Calculated properties

[HSE06 (partly with r2SCAN force constants) + T-matrix and Boltzmann transport] BN (F-43m), Co on B's site, neutral, 2 unpaired electrons (remark: the same calculation in r2SCAN missed its lab check; leaves out scattering by the defect's spin or reorientation; rough, as its electronic state depends on the k-points; the force constants are rough): threshold defect concentration (lowering the lattice thermal conductivity at 300 K by 10%) = 1.8e+18 cm⁻³, threshold defect concentration (lowering the lattice thermal conductivity at 300 K by 50%) = 3.2e+19 cm⁻³
[PBEsol (partly with r2SCAN force constants) + T-matrix and Boltzmann transport] cubic C (Fd-3m), substitutional cobalt, charge -2, 3 unpaired electrons, no free-carrier scattering (remark: the same calculation in r2SCAN missed its lab check on dopants that give free carriers; leaves out scattering by the defect's spin or reorientation; from a small supercell, whose images affect the defect strongly): threshold defect concentration (lowering the lattice thermal conductivity at 300 K by 10%) = 1.4e+18 cm⁻³, threshold defect concentration (lowering the lattice thermal conductivity at 300 K by 50%) = 2.2e+19 cm⁻³
[r2SCAN + T-matrix and Boltzmann transport] alpha-Ga2O3 (R-3c), lanthanum at the gallium position, neutral, La relaxed off the site, averaged over directions (remark: this method missed its lab check; the change in the bonds probably reaches beyond the atoms calculated): threshold defect concentration (lowering the lattice thermal conductivity at 300 K by 10%) = 4.4e+19 cm⁻³, threshold defect concentration (lowering the lattice thermal conductivity at 300 K by 50%) = 9.6e+20 cm⁻³
[r2SCAN + T-matrix and Boltzmann transport] wurtzite AlN (P63mc), Au on Al's site, neutral, 2 unpaired electrons, averaged over directions (remark: this method missed its lab check; leaves out scattering by the defect's spin or reorientation; rough, as its electronic state depends on the k-points): threshold defect concentration (lowering the lattice thermal conductivity at 300 K by 10%) = 8.6e+17 cm⁻³, threshold defect concentration (lowering the lattice thermal conductivity at 300 K by 50%) = 2.7e+19 cm⁻³